* Ga1 P1 S2 Y4 (space group P2/m): DFT (PBEsol) volume 21.8 Å³ per atom
* ZrWGe2Si2 (space group P4mm): rev-vdW-DF2 (remark: doubtful: it includes the strain energy of another functional's geometry) energy of formation -0.18 eV per atom
* F2 K5 Rb1 Te2 (space group I4/mmm): DFT (r2SCAN) energy of formation -1.94 eV per atom
* AlB6N4P3 (space group R3m), -1.5% biaxial strain in the (0001) plane: MACE-MPA-0 (machine-learned potential) energy relative to the unstrained cell 5.810 meV/atom, mean in-plane stress, positive in tension -6.949 GPa
* Au5 Y1 (space group P6/mmm): MACE-MPA-0 (machine-learned potential) lowest optical phonon at the zone centre (negative if imaginary) -50.42 cm⁻¹
* Cs3Bi2Br9 perovskite, +3% biaxial strain in the (0001) plane: evGW0@r²SCAN calculated smallest direct gap 4.370 eV [expt.: Cs3Bi2Br9 (P-3m1): band gap = 2.59 eV (undoped)]
* Ba3 La4 S9 (space group R3): SevenNet-l3i5 (machine-learned potential) bulk modulus 46 GPa
* Mg4 O7 Zn3 (space group I4/mmm): hybrid DFT (HSE06) calculated smallest direct gap 4.549 eV